Au3NbTe4 [P-43m], -3% biaxial strain in the (110) plane; r²SCAN; lowest zone-centre optic mode frequency (negative when imaginary): 33.00 cm-1; mean clamped-ion dielectric constant: 10.33; directionally averaged long-wavelength refractive index: 3.214
trigonal Co$_5$Pd [P-3m1, trigonal], at 5 GPa; LAK; average DOS within approximately ±0.2 eV of the Fermi level: 0.681 states/eV per atom; spin polarisation near the Fermi level: -63.81 %; largest local spin magnetic moment μ$_{spin}$: 2.015 Bohr magnetons